At the PBEsol+DMFT level, LaPd2SbAs (Cmcm) (on the lattice of LaMn2SbAs) shows a largest lasting magnetic moment of any d shell in the paramagnetic regime of 0.011 Bohr magnetons, a max. d-shell μ_inst of 0.707 Bohr magnetons and a QP mass enhancement of 1.014.
According to PBEsol+DMFT, tetragonal TiNbSi (I4mm) has a largest lasting magnetic moment of any d shell in the paramagnetic regime of 0.160 Bohr magnetons, a max. d-shell μ_inst of 1.750 Bohr magnetons and a QP mass enhancement of 1.148.
At the PBEsol+DMFT level, orthorhombic NbVMo4 (Cmmm) shows a largest lasting magnetic moment of any d shell in the paramagnetic regime of 0.123 Bohr magnetons, a max. d-shell μ_inst of 1.847 Bohr magnetons and a QP mass enhancement of 1.134.
At the PBEsol+DMFT level, cubic NiSiP (F-43m) shows a largest lasting magnetic moment of any d shell in the paramagnetic regime of 0.036 Bohr magnetons, a max. d-shell μ_inst of 0.989 Bohr magnetons and a QP mass enhancement of 1.071.
According to PBEsol+DMFT, rhombohedral NiCN2 (R-3m) has a largest lasting magnetic moment of any d shell in the paramagnetic regime of 1.770 Bohr magnetons and a max. d-shell μ_inst of 1.837 Bohr magnetons.
At the PBEsol+DMFT level, MnFe2Pb3 (Cmmm) shows a largest lasting magnetic moment of any d shell in the paramagnetic regime of 3.376 Bohr magnetons and a max. d-shell μ_inst of 3.557 Bohr magnetons.
At the PBEsol+DMFT level, orthorhombic Lu3NbN4 (Cmmm) shows a largest lasting magnetic moment of any d shell in the paramagnetic regime of 0.127 Bohr magnetons, a max. d-shell μ_inst of 1.594 Bohr magnetons and a QP mass enhancement of 1.095.
According to PBEsol+DMFT, tetragonal HfPtNiSi2 (I-4m2) has a largest lasting magnetic moment of any d shell in the paramagnetic regime of 0.126 Bohr magnetons, a max. d-shell μ_inst of 0.970 Bohr magnetons and a QP mass enhancement of 1.177.
According to PBEsol+DMFT, MnP-type PdSi (Pnma) has a largest lasting magnetic moment of any d shell in the paramagnetic regime of 0.000 Bohr magnetons, a max. d-shell μ_inst of 0.780 Bohr magnetons and a QP mass enhancement of 1.013.
According to PBEsol+DMFT, tetragonal MgMnCo2 (P4/mmm) (-1.5% isotropic strain within the (001) plane) has a largest lasting magnetic moment of any d shell in the paramagnetic regime of 2.717 Bohr magnetons and a max. d-shell μ_inst of 3.095 Bohr magnetons.
According to PBEsol+DMFT, orthorhombic SrCu3O4 (Cmmm) (under uniaxial strain of -1% in the [010] direction) has a largest lasting magnetic moment of any d shell in the paramagnetic regime of 0.468 Bohr magnetons, a max. d-shell μ_inst of 0.910 Bohr magnetons and a QP mass enhancement of 3.445.
At the PBEsol+DMFT level, tetragonal La2Mn2O3S2 (I4/mmm) shows a largest lasting magnetic moment of any d shell in the paramagnetic regime of 4.770 Bohr magnetons and a max. d-shell μ_inst of 4.794 Bohr magnetons.
At the PBEsol+DMFT level, orthorhombic CaFe2O3 (Immm) shows a largest lasting magnetic moment of any d shell in the paramagnetic regime of 3.855 Bohr magnetons and a max. d-shell μ_inst of 3.874 Bohr magnetons.
According to PBEsol+DMFT, tetragonal WNbSi2 (P4mm) has a largest lasting magnetic moment of any d shell in the paramagnetic regime of 0.055 Bohr magnetons, a max. d-shell μ_inst of 1.704 Bohr magnetons and a QP mass enhancement of 1.040.
At the PBEsol+DMFT level, orthorhombic MnNi5 (Cmmm) shows a largest lasting magnetic moment of any d shell in the paramagnetic regime of 3.486 Bohr magnetons and a max. d-shell μ_inst of 3.657 Bohr magnetons.
According to PBEsol+DMFT, orthorhombic W4TiC5 (Amm2) has a largest lasting magnetic moment of any d shell in the paramagnetic regime of 0.136 Bohr magnetons, a max. d-shell μ_inst of 1.532 Bohr magnetons and a QP mass enhancement of 1.038.
At the PBEsol+DMFT level, Ni4Ga3Ge (P4/mmm) shows a largest lasting magnetic moment of any d shell in the paramagnetic regime of 0.047 Bohr magnetons, a max. d-shell μ_inst of 0.963 Bohr magnetons and a QP mass enhancement of 1.179.
According to PBEsol+DMFT, trigonal Ni2Ga2Sn (P-3m1) (-3% isotropic strain within the (0001) plane) has a largest lasting magnetic moment of any d shell in the paramagnetic regime of 0.000 Bohr magnetons, a max. d-shell μ_inst of 0.942 Bohr magnetons and a QP mass enhancement of 1.109.
At the PBEsol+DMFT level, orthorhombic CoPtNi2 (F222) shows a largest lasting magnetic moment of any d shell in the paramagnetic regime of 1.427 Bohr magnetons, a max. d-shell μ_inst of 1.835 Bohr magnetons and a QP mass enhancement of 2.809.
According to PBEsol+DMFT, LaNiGe2 (R-3m) has a largest lasting magnetic moment of any d shell in the paramagnetic regime of 0.004 Bohr magnetons, a max. d-shell μ_inst of 0.978 Bohr magnetons and a QP mass enhancement of 1.074.
At the PBEsol+DMFT level, tetragonal Ni4AuGa3 (P4/mmm) shows a largest lasting magnetic moment of any d shell in the paramagnetic regime of 0.059 Bohr magnetons, a max. d-shell μ_inst of 0.966 Bohr magnetons and a QP mass enhancement of 1.275.
At the PBEsol+DMFT level, rhombohedral CoPt3Al4 (R3) shows a largest lasting magnetic moment of any d shell in the paramagnetic regime of 0.517 Bohr magnetons, a max. d-shell μ_inst of 1.412 Bohr magnetons and a QP mass enhancement of 1.467.
According to PBEsol+DMFT, orthorhombic Rh3PtAl4 (Pmmm) (under 1.5 GPa) has a largest lasting magnetic moment of any d shell in the paramagnetic regime of 0.041 Bohr magnetons, a max. d-shell μ_inst of 1.114 Bohr magnetons and a QP mass enhancement of 1.053.
At the PBEsol+DMFT level, tetragonal FeCuN (P4/nmm) (under 12 GPa) shows a largest lasting magnetic moment of any d shell in the paramagnetic regime of 2.959 Bohr magnetons and a max. d-shell μ_inst of 3.220 Bohr magnetons.
According to PBEsol+DMFT, TaMoSi (P-62m) has a largest lasting magnetic moment of any d shell in the paramagnetic regime of 0.094 Bohr magnetons, a max. d-shell μ_inst of 1.708 Bohr magnetons and a QP mass enhancement of 1.071.
At the PBEsol+DMFT level, MgTiZn (P4/nmm) shows a largest lasting magnetic moment of any d shell in the paramagnetic regime of 0.218 Bohr magnetons, a max. d-shell μ_inst of 1.722 Bohr magnetons and a QP mass enhancement of 1.193.
According to PBEsol+DMFT, cubic Fe3PdO (Pm-3m) has a largest lasting magnetic moment of any d shell in the paramagnetic regime of 2.457 Bohr magnetons and a max. d-shell μ_inst of 2.724 Bohr magnetons.
At the PBEsol+DMFT level, monoclinic Ti2Fe3S4 (Cm) shows a largest lasting magnetic moment of any d shell in the paramagnetic regime of 2.364 Bohr magnetons and a max. d-shell μ_inst of 2.654 Bohr magnetons.
At the PBEsol+DMFT level, cubic NbCoNiAl (F-43m) (under 1.5 GPa) shows a largest lasting magnetic moment of any d shell in the paramagnetic regime of 0.466 Bohr magnetons, a max. d-shell μ_inst of 1.720 Bohr magnetons and a QP mass enhancement of 1.554.
According to PBEsol+DMFT, tetragonal LaMoNAs (P4/nmm) has a largest lasting magnetic moment of any d shell in the paramagnetic regime of 0.273 Bohr magnetons, a max. d-shell μ_inst of 1.735 Bohr magnetons and a QP mass enhancement of 1.238.
According to PBEsol+DMFT, tetragonal Zr2NbC2N (I4/mmm) has a largest lasting magnetic moment of any d shell in the paramagnetic regime of 0.116 Bohr magnetons, a max. d-shell μ_inst of 1.623 Bohr magnetons and a QP mass enhancement of 1.046.
At the PBEsol+DMFT level, rhombohedral Ti3S3Se2Te (R3) (under 0.5 GPa) shows a largest lasting magnetic moment of any d shell in the paramagnetic regime of 0.056 Bohr magnetons, a max. d-shell μ_inst of 1.477 Bohr magnetons and a QP mass enhancement of 1.114.